Computed values

Within r2SCAN, CaFN (P2/m) is found to have a magnetic moment of 0.0 μB per atom.

Within r2SCAN+U, Mo2NbO6 (Pc) is found to have a magnetic moment of 0.0 μB per atom.

Within r2SCAN, barium iodate (Ba(IO3)2) (P-3) is found to have a magnetic moment of 0.0 μB per atom.

Within r2SCAN, Mg4Si (P-421c) is found to have a magnetic moment of 0.0 μB per atom.

Within r2SCAN, SrLuYO4 (P-6) is found to have a magnetic moment of 0.0 μB per atom.

Within r2SCAN, Au5BO4 (C2/c) is found to have a magnetic moment of 0.0 μB per atom.

BN5Zr3 (P-62m) was studied in r2SCAN, where its magnetic moment equals 0.0 μB per atom.

Within r2SCAN+rVV10, Al2AuS5Ti (C2/m) (remark: the magnetic order is undecided) is found to have a magnetic moment of 0.1 μB per atom.

Within r2SCAN+rVV10, BiMnSi2 (P4/nmm) is found to have a magnetic moment of 0.0 μB per atom.

Within r2SCAN+rVV10, NiS6Sb2Sn (P21) is found to have a magnetic moment of 0.0 μB per atom.

La4N10Ti4Y (C2/m) was studied in r2SCAN, where its magnetic moment equals 0.0 μB per atom.

TaVGe2 (Immm) was studied in r2SCAN, where its magnetic moment equals 0.0 μB per atom.